According to rVV10, a neutral S vacancy (next to 2 Mo and 1 Nb) in Nb2MoVS8 (space group Pmm2) (24-atom cell) has a density of states within about 0.4 eV of the Fermi level of 0.488 states/eV per atom, a spin polarisation near the Fermi level of -16.59 %, a net spin moment of the cell of 3.92 μB and a largest spin moment on one atom of 1.024 μB.
According to HISS, a neutral Pt vacancy (site 4 of 4) in ScPt9Sn2 (space group P4/mmm) (24-atom cell) has a density of states within about 0.4 eV of the Fermi level of 0.329 states/eV per atom.
At the r2SCAN level, a neutral Au-on-Rh antisite in Mg4RhPd2Au (space group R-3m) (32-atom cell) shows a density of states within about 0.4 eV of the Fermi level of 0.346 states/eV per atom.
At the r2SCAN+D3(BJ) level, a neutral tungsten monovacancy (V_W) (site 1 of 3) in W3NbS7Se (space group #156) (36-atom simulation cell) shows a density of states within about 0.4 eV of the Fermi level of 0.347 states/eV per atom.
At the PBEsol level, a substitutional vanadium impurity at the indium site in Ni3Sn-type InNi3 (doped with 25% vanadium) (remark: doubtful: the average over energy may be far from the value at the Fermi level itself, and can even change the other way) shows a density of states within about 0.4 eV of the Fermi level of 1.082 states/eV per atom.
At the PBEsol+SOC level, GaOs2Co2 (space group #8) shows a density of states within about 0.4 eV of the Fermi level of 1.106 states/eV per atom and an energy of mixing from Os4Ga and Co4Ga in the I4/m structure of -12.92 meV/atom.
According to PBEsol, a substitutional cadmium impurity at the palladium site (Cd_Pd) (9-fold site) in Pd3Te2 (space group #63) (doped with 16.7% cadmium) has a density of states within about 0.4 eV of the Fermi level of 0.482 states/eV per atom.
According to rVV10, a substitutional scandium impurity at the zirconium site (Sc_Zr) (site 1 of 2) in GaZn2NiIr2Zr3 (space group #8) (substituted fraction x = 1/9) has a density of states within about 0.4 eV of the Fermi level of 0.654 states/eV per atom.
At the BEEF-vdW level, NiTiSc (space group #189) shows a density of states within about 0.4 eV of the Fermi level of 0.981 states/eV per atom.
At the HISS level, Mg3LaAl8 (space group P3m1) shows a density of states within about 0.4 eV of the Fermi level of 0.321 states/eV per atom, a shear modulus (Hill average) of 35.72 GPa, a Young's modulus (Hill average) of 91.01 GPa, an elastic constant C11 of 109.4 GPa, an elastic constant C12 of 42.92 GPa and an elastic constant C13 of 43.32 GPa.
At the HSE06 level, PdCu2In (space group P4/mmm) shows a density of states within about 0.4 eV of the Fermi level of 0.293 states/eV per atom.
According to LDA, a substitutional lithium impurity at the manganese site (Li_Mn) in MnCsAs (space group #129) (substituted fraction x = 1/8) (remark: doubtful: the cell's symmetry or starting geometry may have kept it from a lower structure) has a density of states within about 0.4 eV of the Fermi level of 0.588 states/eV per atom, a spin polarisation near the Fermi level of 10.77 % and a net spin moment of the cell of 3.601 μB.